Simulation summary

| Formula | Symmetry | Case | Theory | Remark | Result |
|---|---|---|---|---|---|
| amorphous In-Zn oxide (In:Zn = 2:1) | - | Zn atom (bonded to 4 O; 2.65 Å from the defect) at interstitial H (charge -1; as a hydroxyl; nearest metals Zn at 2.3 Å, Zn at 2.4 Å, Zn at 2.7 Å, In at 2.7 Å and In at 3.0 Å) | LAK on r2SCAN geometries | such values missed their lab check; a learned potential made the glass; it may ionize in a larger cell; metals trap two of the electrons, and in HSE06 such forms are almost never as stable as charge +1 | C_Q(⁶⁷Zn) 31.8 MHz |
| sapphire (aluminium oxide) | - | Co(i) center, 1 × 10^20 defects per cm^3, each with charge +1 and 2 unpaired electrons, no scattering by free carriers, mean over crystal directions | HSE06 (partly with r2SCAN force constants) + T-matrix and Boltzmann transport | the same calculation in r2SCAN missed its lab check on dopants that give free carriers; the defect's scattering is probably a little low; leaves out scattering by the defect's spin or reorientation | kL (T = 300 K, boundary scattering length 20 nm) 10.5 W m-1 K-1; kL (T = 300 K, boundary scattering length 100 nm) 16.4 W m-1 K-1; kL (T = 300 K, boundary scattering length 1000 nm) 23.9 W m-1 K-1 |
| wurtzite AlN | P63mc | Ga on Al's site next to interstitial H, charge 0, spin 1/2, about Cs symmetry, nucleus: Al with 4 N at 1.88 to 1.90 Å, 3.97 Å from the atom with the most spin, mean of 2 alike | r2SCAN on HSE06 geometries | this charge is never the stable one; the isotropic part lacks core polarization | ²⁷Al isotropic hyperfine coupling constant 26.3 MHz; ²⁷Al anisotropic hyperfine constant b (A∥ = a + 2b) 2.72 MHz |
| amorphous-phase TiSi2O6 | - | one Ne atom, at one cell's bottleneck, in a ring of 3 Ti, 3 Si and 6 O atoms, centred 2.17 Å from the nearest atom of the undisturbed glass, closest contact Ne to O 2.45 Å | r2SCAN on r2SCAN+rVV10 geometries | not checked against measurements; a learned potential made the glass | permeation barrier (highest point on the lowest-barrier path through the glass, relative to the free gas) 0.55 eV; energy barrier for diffusion along the easiest path through the glass (highest point minus lowest-energy site) 0.62 eV |
| the aqueous cleavage of the Si-Si bond of SiH2(OH)-SiH3 (a cluster model of silicon) by HF2⁻ with NH4⁺ | - | 3 further explicit waters, etchant at 1 mol/L, its parts already together, associative path | B3LYP-D4/C-PCM | this method missed its lab check; rough, as its top isn't a saddle | increase in Gibbs energy at 25 °C across the pair of points setting the barrier in ωB97M-V 71.2 kJ/mol |
| fluorine solute at the Σ7 CSL symmetric tilt boundary (321)[-111] in fcc copper | - | Cu-site substitution at the site of greatest compression, GB area per solute 0.96 nm² | r2SCAN meta-GGA | this method missed its lab check | energy change on moving the solute from a substitutional site in bulk Cu to the segregation site -1.05 eV |
| ordered Hf0.5Zr0.5O2 | Pc | Au(Hf) center, overall spin moment 1 μB when the defect charge is 0, 0 μB when it is -1 | HISS | the host also self-traps holes; such barriers missed their lab check, and real ones can be far lower | classical hole capture barrier at charge -1 from the configuration coordinate diagram 0.13 eV; Marcus-theory energy barrier to hole capture, initial charge -1 0.09 eV |
| amorphous In-Ga-Zn oxide (In:Ga:Zn = 2:1:3) | - | O atom (bonded to 2 Ga and 1 Zn; 3.60 Å from the defect) at interstitial H (charge -1; as a hydroxyl; nearest metals Zn at 2.5 Å, Zn at 2.5 Å, In at 2.7 Å, Ga at 2.7 Å and Zn at 3.2 Å) | r2SCAN meta-GGA | not checked against measurements; a learned potential made the glass; it may ionize in a larger cell; metals trap two of the electrons, and in HSE06 such forms are almost never as stable as charge +1; without the cell's charged background, about 0.2 eV higher per unit of positive charge; with the core hole its sign may differ | O 1s XPS binding energy shift (initial-state approximation) referenced to the mean of all O sites in the defect-free film 0.52 eV; initial-state O 1s core-level binding energy shift relative to the same atom in the defect-free structure 0.07 eV |
| distorted form of the adsorbate-free c-TaN(100) surface | - | F atom (bonded to C; one of 3 alike) of intact adsorbed CF3COOH, adsorbed at an areal density of 0.65/nm² | PBEsol ΔSCF on r2SCAN+rVV10 geometries | not checked against measurements; the thin slab distorts; the surface is metastable, as it has a lower form; the slab is probably too thin, so it may be 0.4 eV off | BE(F 1s) + Φ(adsorbate-free surface) − BE(F 1s, F bonded to C in CF3COOH gas) -3.10 eV |
| rock-salt tantalum monocarbide | Fm-3m | N interstitial migration, path: the lowest for long-range travel | DFT (PBEsol) | not checked against measurements | migration barrier 0.97 eV; ΔVm (> 0 if the migration barrier rises under compression) -1.1 Å³; biaxial strain sensitivity of the activation energy for migration, (001) plane, tension positive 41 meV/%; change in migration barrier per unit tensile strain, uniaxial stress along [100] 18 meV/% |
| CoSi2(111) (bare, Si-Co-Si termination) | - | I atom (bonded to Ti, and to Si of the surface) of intact adsorbed TiI4, adsorbed at an areal density of 0.91/nm² | r2SCAN ΔSCF on r2SCAN+rVV10 geometries | its lab check passed, but had no case like this; partly dissociated, with a bond stretched by over 18%; at best metastable, as a reacted form is lower | EB(I 3d5/2) (EF = 0, calibrated to one experimental line) 619.38 eV |
| baddeleyite (zirconium oxide) | - | Sr(Zr)–Ta(Zr) pair, charge 0, spin 1/2, about C1 symmetry, nucleus: Zr with 7 O at 1.98 to 2.47 Å, 2.1 Å from the atom with the most spin | HSE06 hybrid DFT | this charge is never the stable one; the isotropic part is numerically unsure by about 3 MHz; the isotropic part lacks core polarization | A(⁹¹Zr) principal value (smallest in magnitude) 14.1 MHz; zirconium-91 principal hyperfine coupling (intermediate in magnitude) 16.2 MHz; ⁹¹Zr hyperfine interaction tensor eigenvalue of greatest magnitude 17.6 MHz |
| V_O near the a-La2O3/a-HfO2 interface | - | a-La2O3 side, 0.4 Å from interface 2, local coordination 1 Hf + 3 La | r2SCAN meta-GGA | one site in one model; the glass itself may hold the carrier; the same calculation in HSE06 missed its lab check | defect level (+1/0) above EV of a-La2O3 3.14 eV |
| amorphous oxide of Ga and Zn in the atomic ratio 5:1 | - | O atom (bonded to 2 Ga and 1 Zn; 3.45 Å from the defect) at an O vacancy holding one H (charge -1; as H on metal; the missing O was bonded to 3 Ga; nearest metals Ga at 1.6 Å, Ga at 1.7 Å, Ga at 2.2 Å, Ga at 3.2 Å and Ga at 3.3 Å) | r2SCAN meta-GGA | such values missed their lab check; a learned potential made the glass; metals trap two of the electrons; the sign means little, as η is near 1 | nuclear quadrupole coupling constant C_Q of ¹⁷O -4.57 MHz; ηQ 0.97 |
| single Ni interstitial in H-free a-SiOC containing 9% C | - | q = -1, midgap Fermi level, mean over the most stable site in each supercell | r2SCAN meta-GGA | not checked against measurements; the glass is a bond-switching model | solution energy with respect to elemental bulk Ni 2.95 eV; solution energy relative to an isolated Ni atom -1.64 eV |
| 4H-carborundum | - | Ga(Si)–Vac(C) pair, most favourable atomic arrangement for each defect charge | r2SCAN meta-GGA | not checked against measurements | lowest eigenvalue of the elastic dipole tensor in charge state -1, with the Fermi level at the VBM (positive for lattice expansion) -7.0 eV; P2 (principal elastic dipole components ordered P1 ≤ P2 ≤ P3, positive = expansive), q = -1, EF = E_VBM -3.2 eV; largest principal value of the elastic dipole tensor in charge state -1 with the Fermi level at the VBM (positive for lattice expansion) 16.6 eV |
| hydroxylated (-111) facet of m-HfO2 bearing 2.3 terminal and 2.3 bridging OH groups plus 2.3 adsorbed H2O per nm² | - | O atom (in C9H21O3Ti; bonded to C and Ti; one of 2 alike) of the adsorbed product of the step O-H* + Ti(OiPr)4 → O-Ti(OiPr)3* + iPrOH, adsorbed at an areal density of 0.76/nm² | HSE06 ΔSCF on r2SCAN+rVV10 geometries | not checked against measurements; the product may have lower forms | O 1s core-level shift (CLS) vs. O bonded to C and Ti in gas-phase Ti(OiPr)4 -0.58 eV |
| dissociation of adsorbed H2O2 into adsorbed OOH and H on Rh(111) at an EtCp precoverage of 1.9 nm⁻² | - | slab cell with a surface area of 1.57 nm² | optB88-vdW//rev-vdW-DF2 | the same calculation in rev-vdW-DF2 missed its lab check on clean surfaces' barriers; any barrier to entering the layer is left out; a reactant or product has no intact minimum | apparent activation energy relative to the gas-phase reactant -0.20 eV |
| amorphous oxide of Ga and Zn in the atomic ratio 1:5 | - | Ga atom (bonded to 4 O at 1.83 to 1.91 Å), non-defective cell, melt-quench realization 6 | HSE06 on r2SCAN geometries | such values missed their lab check; a learned potential made the glass | ⁷¹Ga quadrupolar coupling constant C_Q 7.7 MHz |
| bare (111) face of Cu2O | - | O atom (bonded to H and C; donating an H bond to O) of intact adsorbed acetic acid, adsorbed at an areal density of 0.81/nm² | r2SCAN+rVV10 | another termination may be more stable; the surface is metastable, as it has a lower form; includes a rearrangement of the slab | O–H bond length 1.05 angstrom; O–C bond length 1.29 angstrom; length of the hydrogen bond donated to oxygen, measured between H and the acceptor 1.44 angstrom; height z (z = 0 at the top heavy atom of the adsorbate-free surface) 2.2 angstrom |
| OH⁻ attack on a Si(OH)F2-OSiH3 cluster representing SiO2 with Si–O bond rupture in aqueous medium | - | 6 added explicit waters, c(etchant) = 1 mol/L, along the associative path | r2SCAN-D4/SMD//B3LYP-D4 | this method missed its lab check | relative Gibbs energy of the post-reaction complex (25 °C, separated reactants as zero) -38.1 kJ/mol |
| RuAl | Pm-3m | Cr migration by the vacancy mechanism, on Al's site, paired with a vacancy of Al | r2SCAN meta-GGA | this method missed its lab check; the vacancy wasn't relaxed in its final electronic state | Q at fixed vacancy concentration 3.65 eV |
| amorphous oxide of In and Zn in the atomic ratio 1:2 | - | O atom (neighbours Zn at 1.89 Å (which has 3 O), Zn at 1.96 Å (4 O), Zn at 2.00 Å (4 O), Zn at 2.05 Å (4 O); 3.11 Å from the defect) at an O vacancy (charge 0; the missing O was bonded to 2 In and 2 Zn; nearest metals In at 1.5 Å, Zn at 1.9 Å, Zn at 2.4 Å, In at 2.5 Å and Zn at 2.9 Å) | LAK ΔSCF on r2SCAN geometries | not checked against measurements; a learned potential made the glass; includes a lasting rearrangement of the glass | EB(O 1s) − ⟨EB(O 1s, defect-free film)⟩ 0.10 eV |
| hexagonal lanthanum(III) oxide | P-3m1 | Ge(La)–Si(La) pair, charge -1, spin 1/2, about C1 symmetry, nucleus: O with 1 Ge at 1.91 Å and 3 La at 2.42 to 2.50 Å, 1.91 Å from the atom with the most spin | r2SCAN on HSE06 geometries | this charge is never the stable one | nuclear quadrupole coupling constant of ¹⁷O -3.05 MHz; ∫(ρ↑ − ρ↓) dV over the atom's Voronoi cell 0.059 electrons |